DFT results

Formula, Space group, Method, Result
KMoO(P2O7), P21/c, r2SCAN+U, mean combined spin moment of each Mo atom and the polarization it induces 1 μ_B
FePt5, P-62m, r2SCAN meta-GGA, D(EF) with spin-orbit interaction 0.71 per eV per atom; cohesive energy including spin-orbit coupling 5.19 eV atom⁻¹
Ba4IrO6, R-3c, r2SCAN meta-GGA, number of 5p electrons per barium atom in filled states 5.8; barycentre of the filled part of the Ba 5p band referenced to the valence band edge Ev -12.24 eV; number of 5d electrons per iridium atom in filled states 6.8; barycentre of the filled part of the Ir 5d band referenced to the valence band edge Ev -3.31 eV; number of 2p electrons per oxygen atom in filled states 5.1; barycentre of the filled part of the O 2p band referenced to the valence band edge Ev -3.01 eV
MgNi3As2, C2/m, r2SCAN meta-GGA, nearest-neighbour Ni–As distance 2.29 Å; nearest-neighbour Mg–Ni distance 2.75 Å
Nb3WSe2S6, Imm2, r2SCAN+rVV10, d ln M/d ln V 0.60; bulk modulus −V(∂P/∂V) 36.4 GPa
Mn2RuAl, F-43m, r2SCAN meta-GGA, imaginary dielectric function ε2 (interband only) at 3 eV 16; imaginary dielectric function ε2 (interband only) at 5 eV 7.1
NiPt5Ag2, I4/mmm, r2SCAN meta-GGA, ρλ figure of merit along the worst transport axis 23.2 ×10⁻¹⁶ Ω m²; current spin polarization 8 %
Rb4GeBr6, R-3c, r2SCAN+rVV10, theoretical Eg (direct) 3.87 eV
RhBi3Te, P2_1/m, r2SCAN+rVV10, "optical dielectric constant (real part, 633 nm) 6.6; imaginary dielectric function ε2(633 nm) 22"
La5RhAu2N, Cmc21, r2SCAN meta-GGA, D(EF) with spin-orbit interaction 0.61 per eV per atom
FeSbSe, P21/c, r2SCAN meta-GGA, elastic constant C46 -19.7 GPa
Pd2Pt3Cu2, C2/m, r2SCAN meta-GGA, CIELAB lightness L* 86; a* 0.00; CIELAB b* 4; chroma (C*ab) 4